DFT results

Formula; Case; Functional; Remark; Result
NH* → H* + N* on NH-precovered Mo(110) (7.1 NH/nm²); supercell area of 1.12 nm²; harmonic transition-state theory on optB88-vdW//rev-vdW-DF2; "the same calculation in rev-vdW-DF2 missed its lab check on clean surfaces' barriers; the layer has a lower arrangement that the search missed; the layer rearranges into a higher form than its reference, and a lower one may exist; the search may have missed a lower arrangement of the layer"; common logarithm of the rate constant of the back reaction in s⁻¹ per site, at 300 °C and unit coverages 0.4
surface reaction SiI3N(C(CH3)(NCH3))(CH3)(ads) → SiI2N(C(CH3)(NCH3))(CH3)(ads) + I(ads) on δ-Ni2Si(100) (Ni termination, b < a < c setting); -; harmonic transition-state theory on optB88-vdW//rev-vdW-DF2; the same calculation in rev-vdW-DF2 missed its lab check on barriers; "common logarithm of the rate constant of the back reaction in s⁻¹ per site, at 300 °C and unit coverages -5.8; base-10 logarithm of the reactive sticking coefficient at 300 °C 0.0"